DFT results

- Ca2Ru2Zn (#71): hybrid DFT (HSE06) theoretical band-gap energy 0.0 eV
- Na2Fe2OSe2 (#139), up-up-down-down antiferromagnetic order: DFT (LDA) theoretical band-gap energy 0.0 eV
- Nb3Si2 (P4/mbm), +1.6% biaxial strain in the (100) plane: MS1 theoretical band-gap energy 0.0 eV
- B3N2As (#155), -0.75% biaxial strain parallel to (0001): hybrid DFT (HSE06) theoretical band-gap energy 1.8 eV
- Ga3AlSe3S (P3m1), at 1.5 GPa: r2SCAN+D3(BJ) theoretical band-gap energy 1.2 eV
- CaC2-III (C2/m): HSE06@PBE theoretical band-gap energy 3.5 eV
- In2Al5As6Bi (R3m): TPSS theoretical band-gap energy 0.0 eV
- ordered GaP0.25As0.25Sb0.5 (#38), at 1 gigapascals: B3PW91 theoretical band-gap energy 1.1 eV
- PbMg7S6Se2 (#156), fixed CdMg7S6Se2 cell: HLE16 theoretical band-gap energy 2.7 eV
- SrGe2Sb2 (R-3m): mBEEF (remark: doubtful: the gap is so narrow that the bands may be crossed or inverted) theoretical band-gap energy 0.1 eV
- massicot (PbO), +2.4% biaxial strain parallel to (100): r2SCAN+rVV10 theoretical band-gap energy 2.4 eV [lab value: unstrained PbO (β-PbO massicot, orthorhombic, Pbcm): band gap = 2.7 eV]
- C4H6Te4 (#14): DFT (LDA) (remark: doubtful: the cells may differ in a second way, such as a distortion that only some of them made, so their differences needn't come from the stated change) theoretical band-gap energy 0.0 eV
- Sr5N2Se2 (#12), at 2 gigapascals: hybrid DFT (HSE06) theoretical band-gap energy 1.6 eV
- H4Hg2N2BrCl (Pmm2), +2.4% biaxial strain in the (001) plane, other dimensions held: DFT-PBEsol theoretical band-gap energy 2.2 eV
- CS14 (#166): HSE06+D3 theoretical band-gap energy 3.6 eV
- Hf7AlC2N2 (#25): WC theoretical band-gap energy 0.0 eV
- K2CdSiTe4 (#121): RS-DDH theoretical band-gap energy 2.2 eV
- BaSnO3 (#148), at 15 gigapascals: hybrid DFT (HSE06) theoretical band-gap energy 4.9 eV [lab value: BaSnO3 (cubic perovskite, Pm-3m) at ambient pressure: band gap = 3.0 eV (indirect, approximate)]
- BaSr2Ti3O9 (#123), +2% biaxial strain parallel to (100): hybrid DFT (HSE06) theoretical band-gap energy 3.2 eV
- PtHgF6 (#148), under uniaxial strain of +1.6% in the [0001] direction, other dimensions fixed: hybrid DFT (HSE06) theoretical band-gap energy 3.6 eV
- WMn4 (I4/m): BEEF-vdW theoretical band-gap energy 0.0 eV
- NaHg (#221), at 4 gigapascals: DFT-PBEsol theoretical band-gap energy 0.0 eV
- orthorhombic BeSiN2, -1.5% biaxial strain parallel to (001): DFT-PBEsol theoretical band-gap energy 4.8 eV
- LaBi (#123), at 4.5 gigapascals: hybrid DFT (HSE06) theoretical band-gap energy 0.0 eV [lab value: LaBi (NaCl type, Fm-3m) at ambient pressure: band gap = 0 eV (a metal, no gap)]